Simulation summary

With r²SCAN, we obtain for AlRhO3 (space group R3c) (temperature: 300) a r2SCAN Boltzmann-transport lattice thermal conductivity κ_l along the best-conducting direction at room temperature of 38.50 W/m-K, an average lattice thermal conductivity κ_L at room temperature without isotope scattering (Boltzmann transport equation, r2SCAN) of 36.49 W/m-K, a τ_4ph⁻¹/τ_tot⁻¹ for heat-carrying modes (r2SCAN-BTE, T = 300 K) of 2.4 %, a thermal-conductivity-weighted median phonon mean free path at room temperature from r2SCAN BTE calculations of 111.3 nm, a κ_lat along the a axis at room temperature from the phonon Boltzmann equation in r2SCAN of 35.46 W/m-K and a b-axis lattice thermal conductivity at room temperature from the Boltzmann transport equation with r2SCAN of 35.46 W/m-K. Calculations on Cs2Se2S (space group Pmn21) (temperature: 300) with r²SCAN yield a r2SCAN Boltzmann-transport lattice thermal conductivity κ_l along the best-conducting direction at room temperature of 0.44 W/m-K, an average lattice thermal conductivity κ_L at room temperature without isotope scattering (Boltzmann transport equation, r2SCAN) of 0.41 W/m-K, a τ_4ph⁻¹/τ_tot⁻¹ for heat-carrying modes (r2SCAN-BTE, T = 300 K) of 11.0 %, a thermal-conductivity-weighted median phonon mean free path at room temperature from r2SCAN BTE calculations of 13.7 nm, a κ_lat along the a axis at room temperature from the phonon Boltzmann equation in r2SCAN of 0.42 W/m-K and a b-axis lattice thermal conductivity at room temperature from the Boltzmann transport equation with r2SCAN of 0.44 W/m-K. Calculations on TlPb6BiNiSi6O21 (space group R3c) (temperature: 300) with r²SCAN (remark: without scattering by spins) yield a r2SCAN Boltzmann-transport lattice thermal conductivity κ_l along the best-conducting direction at room temperature of 0.91 W/m-K, an average lattice thermal conductivity κ_L at room temperature without isotope scattering (Boltzmann transport equation, r2SCAN) of 0.71 W/m-K, a κ_lat along the a axis at room temperature from the phonon Boltzmann equation in r2SCAN of 0.61 W/m-K, a b-axis lattice thermal conductivity at room temperature from the Boltzmann transport equation with r2SCAN of 0.61 W/m-K and a phonon thermal conductivity along the c axis at room temperature from r2SCAN Boltzmann transport calculations of 0.91 W/m-K. Calculations on MgBe2O3 (space group Cmc21) (temperature: 300) with r²SCAN yield a r2SCAN Boltzmann-transport lattice thermal conductivity κ_l along the best-conducting direction at room temperature of 39.31 W/m-K, an average lattice thermal conductivity κ_L at room temperature without isotope scattering (Boltzmann transport equation, r2SCAN) of 33.95 W/m-K, a τ_4ph⁻¹/τ_tot⁻¹ for heat-carrying modes (r2SCAN-BTE, T = 300 K) of 5.3 %, a thermal-conductivity-weighted median phonon mean free path at room temperature from r2SCAN BTE calculations of 122.8 nm, a κ_lat along the a axis at room temperature from the phonon Boltzmann equation in r2SCAN of 27.32 W/m-K and a b-axis lattice thermal conductivity at room temperature from the Boltzmann transport equation with r2SCAN of 32.59 W/m-K. With r²SCAN+rVV10, we obtain for orthorhombic perovskite barium hafnium sulfide (temperature: 300) a r2SCAN Boltzmann-transport lattice thermal conductivity κ_l along the best-conducting direction at room temperature of 1.98 W/m-K, an average lattice thermal conductivity κ_L at room temperature without isotope scattering (Boltzmann transport equation, r2SCAN) of 1.88 W/m-K, a τ_4ph⁻¹/τ_tot⁻¹ for heat-carrying modes (r2SCAN-BTE, T = 300 K) of 8.8 %, a thermal-conductivity-weighted median phonon mean free path at room temperature from r2SCAN BTE calculations of 7.8 nm, a κ_lat along the a axis at room temperature from the phonon Boltzmann equation in r2SCAN of 1.92 W/m-K and a b-axis lattice thermal conductivity at room temperature from the Boltzmann transport equation with r2SCAN of 1.98 W/m-K. With r²SCAN, we obtain for YTa3O6 (space group P63/mcm) (temperature: 300) a r2SCAN Boltzmann-transport lattice thermal conductivity κ_l along the best-conducting direction at room temperature of 38.88 W/m-K, an average lattice thermal conductivity κ_L at room temperature without isotope scattering (Boltzmann transport equation, r2SCAN) of 29.25 W/m-K, a τ_4ph⁻¹/τ_tot⁻¹ for heat-carrying modes (r2SCAN-BTE, T = 300 K) of 4.6 %, a thermal-conductivity-weighted median phonon mean free path at room temperature from r2SCAN BTE calculations of 79.1 nm, a κ_lat along the a axis at room temperature from the phonon Boltzmann equation in r2SCAN of 38.88 W/m-K and a b-axis lattice thermal conductivity at room temperature from the Boltzmann transport equation with r2SCAN of 38.88 W/m-K. Calculations on ZrSiO4 (space group I41/amd) (temperature: 300) with r²SCAN yield a r2SCAN Boltzmann-transport lattice thermal conductivity κ_l along the best-conducting direction at room temperature of 24.18 W/m-K, an average lattice thermal conductivity κ_L at room temperature without isotope scattering (Boltzmann transport equation, r2SCAN) of 21.96 W/m-K, a τ_4ph⁻¹/τ_tot⁻¹ for heat-carrying modes (r2SCAN-BTE, T = 300 K) of 3.6 %, a thermal-conductivity-weighted median phonon mean free path at room temperature from r2SCAN BTE calculations of 54.3 nm, a κ_lat along the a axis at room temperature from the phonon Boltzmann equation in r2SCAN of 20.22 W/m-K and a b-axis lattice thermal conductivity at room temperature from the Boltzmann transport equation with r2SCAN of 20.22 W/m-K. Experiment gives it a thermal conductivity of 0.0401 W/(cm K) (zircon, single crystal, in the basal plane, 318.7 K, natural crystal with some impurity). Calculations on Tl2Pb4Mg3Ge4S16 (space group I-42d) (temperature: 300) with r²SCAN yield a r2SCAN Boltzmann-transport lattice thermal conductivity κ_l along the best-conducting direction at room temperature of 0.35 W/m-K, an average lattice thermal conductivity κ_L at room temperature without isotope scattering (Boltzmann transport equation, r2SCAN) of 0.34 W/m-K, a τ_4ph⁻¹/τ_tot⁻¹ for heat-carrying modes (r2SCAN-BTE, T = 300 K) of 25.9 %, a thermal-conductivity-weighted median phonon mean free path at room temperature from r2SCAN BTE calculations of 6.9 nm, a κ_lat along the a axis at room temperature from the phonon Boltzmann equation in r2SCAN of 0.35 W/m-K and a b-axis lattice thermal conductivity at room temperature from the Boltzmann transport equation with r2SCAN of 0.35 W/m-K. With r²SCAN, we obtain for ordered Ge0.5Si0.5 (space group R-3m) a r2SCAN Boltzmann-transport lattice thermal conductivity κ_l along the best-conducting direction at room temperature of 91.45 W/m-K and a relative increase in r²SCAN κ_lat at room temperature on removing phonon-isotope scattering of 17.5 %. Calculations on Cs3AsTe3 (space group C2/c) (temperature: 300) with r²SCAN+rVV10 yield a r2SCAN Boltzmann-transport lattice thermal conductivity κ_l along the best-conducting direction at room temperature of 0.30 W/m-K, an average lattice thermal conductivity κ_L at room temperature without isotope scattering (Boltzmann transport equation, r2SCAN) of 0.26 W/m-K, a τ_4ph⁻¹/τ_tot⁻¹ for heat-carrying modes (r2SCAN-BTE, T = 300 K) of 13.0 %, a thermal-conductivity-weighted median phonon mean free path at room temperature from r2SCAN BTE calculations of 8.9 nm, a κ_lat along the a axis at room temperature from the phonon Boltzmann equation in r2SCAN of 0.26 W/m-K and a b-axis lattice thermal conductivity at room temperature from the Boltzmann transport equation with r2SCAN of 0.23 W/m-K. With r²SCAN, we obtain for Be6Al6C3Se5S4 (space group P-4m2) (temperature: 300) a r2SCAN Boltzmann-transport lattice thermal conductivity κ_l along the best-conducting direction at room temperature of 58.89 W/m-K, an average lattice thermal conductivity κ_L at room temperature without isotope scattering (Boltzmann transport equation, r2SCAN) of 57.68 W/m-K, a τ_4ph⁻¹/τ_tot⁻¹ for heat-carrying modes (r2SCAN-BTE, T = 300 K) of 4.8 %, a thermal-conductivity-weighted median phonon mean free path at room temperature from r2SCAN BTE calculations of 110.3 nm, a κ_lat along the a axis at room temperature from the phonon Boltzmann equation in r2SCAN of 58.89 W/m-K and a b-axis lattice thermal conductivity at room temperature from the Boltzmann transport equation with r2SCAN of 58.89 W/m-K. With r²SCAN+rVV10, we obtain for CuSbTeSe (space group Pnma) (temperature: 300) a r2SCAN Boltzmann-transport lattice thermal conductivity κ_l along the best-conducting direction at room temperature of 2.32 W/m-K, an average lattice thermal conductivity κ_L at room temperature without isotope scattering (Boltzmann transport equation, r2SCAN) of 1.73 W/m-K, a τ_4ph⁻¹/τ_tot⁻¹ for heat-carrying modes (r2SCAN-BTE, T = 300 K) of 13.2 %, a thermal-conductivity-weighted median phonon mean free path at room temperature from r2SCAN BTE calculations of 47.2 nm, a κ_lat along the a axis at room temperature from the phonon Boltzmann equation in r2SCAN of 1.89 W/m-K and a b-axis lattice thermal conductivity at room temperature from the Boltzmann transport equation with r2SCAN of 2.32 W/m-K. Calculations on Be2Al2O5 (space group Pna21) (temperature: 300) with r²SCAN yield a r2SCAN Boltzmann-transport lattice thermal conductivity κ_l along the best-conducting direction at room temperature of 27.04 W/m-K, an average lattice thermal conductivity κ_L at room temperature without isotope scattering (Boltzmann transport equation, r2SCAN) of 19.88 W/m-K, a τ_4ph⁻¹/τ_tot⁻¹ for heat-carrying modes (r2SCAN-BTE, T = 300 K) of 3.0 %, a thermal-conductivity-weighted median phonon mean free path at room temperature from r2SCAN BTE calculations of 74.1 nm, a κ_lat along the a axis at room temperature from the phonon Boltzmann equation in r2SCAN of 14.66 W/m-K and a b-axis lattice thermal conductivity at room temperature from the Boltzmann transport equation with r2SCAN of 17.64 W/m-K. Calculations on β-yttrium(III) fluoride (temperature: 300) with r²SCAN yield a r2SCAN Boltzmann-transport lattice thermal conductivity κ_l along the best-conducting direction at room temperature of 4.92 W/m-K, an average lattice thermal conductivity κ_L at room temperature without isotope scattering (Boltzmann transport equation, r2SCAN) of 4.31 W/m-K, a τ_4ph⁻¹/τ_tot⁻¹ for heat-carrying modes (r2SCAN-BTE, T = 300 K) of 7.0 %, a thermal-conductivity-weighted median phonon mean free path at room temperature from r2SCAN BTE calculations of 11.0 nm, a κ_lat along the a axis at room temperature from the phonon Boltzmann equation in r2SCAN of 4.90 W/m-K and a b-axis lattice thermal conductivity at room temperature from the Boltzmann transport equation with r2SCAN of 4.92 W/m-K. Calculations on K3AgAl4O8 (space group P21) with r²SCAN+rVV10 yield a r2SCAN Boltzmann-transport lattice thermal conductivity κ_l along the best-conducting direction at room temperature of 1.53 W/m-K. Calculations on Ga2Cr3O12 (space group R-3) (temperature: 300) with r²SCAN yield a r2SCAN Boltzmann-transport lattice thermal conductivity κ_l along the best-conducting direction at room temperature of 1.14 W/m-K, an average lattice thermal conductivity κ_L at room temperature without isotope scattering (Boltzmann transport equation, r2SCAN) of 1.12 W/m-K, a τ_4ph⁻¹/τ_tot⁻¹ for heat-carrying modes (r2SCAN-BTE, T = 300 K) of 38.6 %, a thermal-conductivity-weighted median phonon mean free path at room temperature from r2SCAN BTE calculations of 1.2 nm, a κ_lat along the a axis at room temperature from the phonon Boltzmann equation in r2SCAN of 1.14 W/m-K and a b-axis lattice thermal conductivity at room temperature from the Boltzmann transport equation with r2SCAN of 1.14 W/m-K. With r²SCAN+rVV10, we obtain for CsRb2TaTe4 (space group Pnma) (temperature: 300) a r2SCAN Boltzmann-transport lattice thermal conductivity κ_l along the best-conducting direction at room temperature of 0.26 W/m-K, an average lattice thermal conductivity κ_L at room temperature without isotope scattering (Boltzmann transport equation, r2SCAN) of 0.25 W/m-K, a τ_4ph⁻¹/τ_tot⁻¹ for heat-carrying modes (r2SCAN-BTE, T = 300 K) of 14.9 %, a thermal-conductivity-weighted median phonon mean free path at room temperature from r2SCAN BTE calculations of 11.0 nm, a κ_lat along the a axis at room temperature from the phonon Boltzmann equation in r2SCAN of 0.26 W/m-K and a b-axis lattice thermal conductivity at room temperature from the Boltzmann transport equation with r2SCAN of 0.25 W/m-K. Calculations on copper tantalum telluride (Cu3TaTe4) (space group P-43m) (temperature: 300) with r²SCAN+rVV10 yield a r2SCAN Boltzmann-transport lattice thermal conductivity κ_l along the best-conducting direction at room temperature of 5.05 W/m-K, an average lattice thermal conductivity κ_L at room temperature without isotope scattering (Boltzmann transport equation, r2SCAN) of 5.12 W/m-K, a τ_4ph⁻¹/τ_tot⁻¹ for heat-carrying modes (r2SCAN-BTE, T = 300 K) of 8.4 %, a thermal-conductivity-weighted median phonon mean free path at room temperature from r2SCAN BTE calculations of 84.4 nm, a κ_lat along the a axis at room temperature from the phonon Boltzmann equation in r2SCAN of 5.05 W/m-K and a b-axis lattice thermal conductivity at room temperature from the Boltzmann transport equation with r2SCAN of 5.05 W/m-K. Calculations on ThMo6Se2S6 (space group P-1) (temperature: 300) with r²SCAN yield a r2SCAN Boltzmann-transport lattice thermal conductivity κ_l along the best-conducting direction at room temperature of 3.97 W/m-K, an average lattice thermal conductivity κ_L at room temperature without isotope scattering (Boltzmann transport equation, r2SCAN) of 3.37 W/m-K, a τ_4ph⁻¹/τ_tot⁻¹ for heat-carrying modes (r2SCAN-BTE, T = 300 K) of 6.7 %, a thermal-conductivity-weighted median phonon mean free path at room temperature from r2SCAN BTE calculations of 33.4 nm, a κ_lat along the a axis at room temperature from the phonon Boltzmann equation in r2SCAN of 2.94 W/m-K and a b-axis lattice thermal conductivity at room temperature from the Boltzmann transport equation with r2SCAN of 3.36 W/m-K. Calculations on Pt2HfO6 (space group P42/mnm) (temperature: 300) with r²SCAN yield a r2SCAN Boltzmann-transport lattice thermal conductivity κ_l along the best-conducting direction at room temperature of 20.59 W/m-K, an average lattice thermal conductivity κ_L at room temperature without isotope scattering (Boltzmann transport equation, r2SCAN) of 19.44 W/m-K, a τ_4ph⁻¹/τ_tot⁻¹ for heat-carrying modes (r2SCAN-BTE, T = 300 K) of 5.8 %, a thermal-conductivity-weighted median phonon mean free path at room temperature from r2SCAN BTE calculations of 54.6 nm, a κ_lat along the a axis at room temperature from the phonon Boltzmann equation in r2SCAN of 18.53 W/m-K and a b-axis lattice thermal conductivity at room temperature from the Boltzmann transport equation with r2SCAN of 18.53 W/m-K. Calculations on Cs2Cd2Te3 (space group C2/c) (temperature: 300) with r²SCAN+rVV10 yield a r2SCAN Boltzmann-transport lattice thermal conductivity κ_l along the best-conducting direction at room temperature of 0.47 W/m-K, an average lattice thermal conductivity κ_L at room temperature without isotope scattering (Boltzmann transport equation, r2SCAN) of 0.42 W/m-K, a τ_4ph⁻¹/τ_tot⁻¹ for heat-carrying modes (r2SCAN-BTE, T = 300 K) of 12.0 %, a thermal-conductivity-weighted median phonon mean free path at room temperature from r2SCAN BTE calculations of 14.4 nm, a κ_lat along the a axis at room temperature from the phonon Boltzmann equation in r2SCAN of 0.35 W/m-K and a b-axis lattice thermal conductivity at room temperature from the Boltzmann transport equation with r2SCAN of 0.47 W/m-K. With r²SCAN, we obtain for ThPdSn (space group F-43m) (temperature: 300) a r2SCAN Boltzmann-transport lattice thermal conductivity κ_l along the best-conducting direction at room temperature of 4.82 W/m-K, an average lattice thermal conductivity κ_L at room temperature without isotope scattering (Boltzmann transport equation, r2SCAN) of 4.99 W/m-K, a τ_4ph⁻¹/τ_tot⁻¹ for heat-carrying modes (r2SCAN-BTE, T = 300 K) of 9.0 %, a thermal-conductivity-weighted median phonon mean free path at room temperature from r2SCAN BTE calculations of 26.3 nm, a κ_lat along the a axis at room temperature from the phonon Boltzmann equation in r2SCAN of 4.82 W/m-K and a b-axis lattice thermal conductivity at room temperature from the Boltzmann transport equation with r2SCAN of 4.82 W/m-K. Calculations on Li2BaS2 (space group I4/mmm) (temperature: 300) with r²SCAN+rVV10 yield a r2SCAN Boltzmann-transport lattice thermal conductivity κ_l along the best-conducting direction at room temperature of 5.10 W/m-K, an average lattice thermal conductivity κ_L at room temperature without isotope scattering (Boltzmann transport equation, r2SCAN) of 4.93 W/m-K, a four-phonon contribution to the total scattering rate of heat-carrying phonons at room temperature (dispersion-corrected r2SCAN) of 15 %, a thermal-conductivity-weighted median phonon mean free path at room temperature from r2SCAN BTE calculations of 32.2 nm, a κ_lat along the a axis at room temperature from the phonon Boltzmann equation in r2SCAN of 5.10 W/m-K and a b-axis lattice thermal conductivity at room temperature from the Boltzmann transport equation with r2SCAN of 5.10 W/m-K. With r²SCAN, we obtain for ErIrBe4 (space group F-43m) (temperature: 300) a r2SCAN Boltzmann-transport lattice thermal conductivity κ_l along the best-conducting direction at room temperature of 4.63 W/m-K, an average lattice thermal conductivity κ_L at room temperature without isotope scattering (Boltzmann transport equation, r2SCAN) of 4.66 W/m-K, a τ_4ph⁻¹/τ_tot⁻¹ for heat-carrying modes (r2SCAN-BTE, T = 300 K) of 8.4 %, a thermal-conductivity-weighted median phonon mean free path at room temperature from r2SCAN BTE calculations of 11.2 nm, a κ_lat along the a axis at room temperature from the phonon Boltzmann equation in r2SCAN of 4.63 W/m-K and a b-axis lattice thermal conductivity at room temperature from the Boltzmann transport equation with r2SCAN of 4.63 W/m-K. Calculations on Zn2InPS2 (space group Pca21) (temperature: 300) with r²SCAN+rVV10 yield a r2SCAN Boltzmann-transport lattice thermal conductivity κ_l along the best-conducting direction at room temperature of 20.97 W/m-K, an average lattice thermal conductivity κ_L at room temperature without isotope scattering (Boltzmann transport equation, r2SCAN) of 19.31 W/m-K, a τ_4ph⁻¹/τ_tot⁻¹ for heat-carrying modes (r2SCAN-BTE, T = 300 K) of 15.0 %, a thermal-conductivity-weighted median phonon mean free path at room temperature from r2SCAN BTE calculations of 366.9 nm, a κ_lat along the a axis at room temperature from the phonon Boltzmann equation in r2SCAN of 17.83 W/m-K and a b-axis lattice thermal conductivity at room temperature from the Boltzmann transport equation with r2SCAN of 17.62 W/m-K. Calculations on Na2AgBi (space group Cmcm) (temperature: 300) with r²SCAN+rVV10 yield a r2SCAN Boltzmann-transport lattice thermal conductivity κ_l along the best-conducting direction at room temperature of 1.56 W/m-K, an average lattice thermal conductivity κ_L at room temperature without isotope scattering (Boltzmann transport equation, r2SCAN) of 1.18 W/m-K, a τ_4ph⁻¹/τ_tot⁻¹ for heat-carrying modes (r2SCAN-BTE, T = 300 K) of 14.6 %, a thermal-conductivity-weighted median phonon mean free path at room temperature from r2SCAN BTE calculations of 24.1 nm, a κ_lat along the a axis at room temperature from the phonon Boltzmann equation in r2SCAN of 0.97 W/m-K and a b-axis lattice thermal conductivity at room temperature from the Boltzmann transport equation with r2SCAN of 1.01 W/m-K. Calculations on Sr2PrY2As4Br (space group P63/mmc) (temperature: 300) with r²SCAN+rVV10 yield a r2SCAN Boltzmann-transport lattice thermal conductivity κ_l along the best-conducting direction at room temperature of 5.15 W/m-K, an average lattice thermal conductivity κ_L at room temperature without isotope scattering (Boltzmann transport equation, r2SCAN) of 4.05 W/m-K, a τ_4ph⁻¹/τ_tot⁻¹ for heat-carrying modes (r2SCAN-BTE, T = 300 K) of 16.0 %, a thermal-conductivity-weighted median phonon mean free path at room temperature from r2SCAN BTE calculations of 16.9 nm, a κ_lat along the a axis at room temperature from the phonon Boltzmann equation in r2SCAN of 5.15 W/m-K and a b-axis lattice thermal conductivity at room temperature from the Boltzmann transport equation with r2SCAN of 5.15 W/m-K. Calculations on Cd6InSb4I3 (space group R3) (temperature: 300, grain: 50) with r²SCAN+rVV10 yield a r2SCAN Boltzmann-transport lattice thermal conductivity κ_l along the best-conducting direction at room temperature of 0.64 W/m-K, an average lattice thermal conductivity κ_L at room temperature without isotope scattering (Boltzmann transport equation, r2SCAN) of 0.63 W/m-K, a τ_4ph⁻¹/τ_tot⁻¹ for heat-carrying modes (r2SCAN-BTE, T = 300 K) of 31.3 %, a thermal-conductivity-weighted median phonon mean free path at room temperature from r2SCAN BTE calculations of 40.6 nm, a κ_lat along the a axis at room temperature from the phonon Boltzmann equation in r2SCAN of 0.64 W/m-K and a b-axis lattice thermal conductivity at room temperature from the Boltzmann transport equation with r2SCAN of 0.64 W/m-K. Calculations on Rb2TlCdGaSe4 (space group P212121) (temperature: 300) with r²SCAN yield a r2SCAN Boltzmann-transport lattice thermal conductivity κ_l along the best-conducting direction at room temperature of 0.32 W/m-K, an average lattice thermal conductivity κ_L at room temperature without isotope scattering (Boltzmann transport equation, r2SCAN) of 0.24 W/m-K, a τ_4ph⁻¹/τ_tot⁻¹ for heat-carrying modes (r2SCAN-BTE, T = 300 K) of 19.4 %, a thermal-conductivity-weighted median phonon mean free path at room temperature from r2SCAN BTE calculations of 2.8 nm, a κ_lat along the a axis at room temperature from the phonon Boltzmann equation in r2SCAN of 0.20 W/m-K and a b-axis lattice thermal conductivity at room temperature from the Boltzmann transport equation with r2SCAN of 0.32 W/m-K. Calculations on MgZnAsBr (space group P-3m1) (temperature: 300) with r²SCAN+rVV10 yield a r2SCAN Boltzmann-transport lattice thermal conductivity κ_l along the best-conducting direction at room temperature of 2.73 W/m-K, an average lattice thermal conductivity κ_L at room temperature without isotope scattering (Boltzmann transport equation, r2SCAN) of 2.03 W/m-K, a τ_4ph⁻¹/τ_tot⁻¹ for heat-carrying modes (r2SCAN-BTE, T = 300 K) of 7.5 % and a thermal-conductivity-weighted median phonon mean free path at room temperature from r2SCAN BTE calculations of 14.3 nm. With r²SCAN, we obtain for BaSm2PtO5 (space group P4/mbm) (temperature: 300) a r2SCAN Boltzmann-transport lattice thermal conductivity κ_l along the best-conducting direction at room temperature of 3.67 W/m-K, an average lattice thermal conductivity κ_L at room temperature without isotope scattering (Boltzmann transport equation, r2SCAN) of 3.18 W/m-K, a τ_4ph⁻¹/τ_tot⁻¹ for heat-carrying modes (r2SCAN-BTE, T = 300 K) of 11.0 %, a thermal-conductivity-weighted median phonon mean free path at room temperature from r2SCAN BTE calculations of 11.4 nm, a κ_lat along the a axis at room temperature from the phonon Boltzmann equation in r2SCAN of 2.90 W/m-K and a b-axis lattice thermal conductivity at room temperature from the Boltzmann transport equation with r2SCAN of 2.90 W/m-K. With r²SCAN+rVV10, we obtain for rucklidgeite (PbBi2Te4) (space group R-3m) (temperature: 300) a r2SCAN Boltzmann-transport lattice thermal conductivity κ_l along the best-conducting direction at room temperature of 1.54 W/m-K, an average lattice thermal conductivity κ_L at room temperature without isotope scattering (Boltzmann transport equation, r2SCAN) of 1.27 W/m-K, a τ_4ph⁻¹/τ_tot⁻¹ for heat-carrying modes (r2SCAN-BTE, T = 300 K) of 9.9 %, a thermal-conductivity-weighted median phonon mean free path at room temperature from r2SCAN BTE calculations of 19.9 nm, a κ_lat along the a axis at room temperature from the phonon Boltzmann equation in r2SCAN of 1.54 W/m-K and a b-axis lattice thermal conductivity at room temperature from the Boltzmann transport equation with r2SCAN of 1.54 W/m-K.